First-principles data

Compound	Method	Remark	κ_min (Cahill-Pohl, 300 K) [W/m-K]	High-temperature amorphous limit of thermal conductivity (Cahill–Pohl) [W/m-K]	Speed of sound (longitudinal) [km/s]	S-wave velocity [km/s]
amorphous Zr-La-O-N (cation ratio Zr:La = 54:46, N/(N+O) = 0.11)	r²SCAN+rVV10	a learned potential made the glass	0.85	0.94	5.01	2.57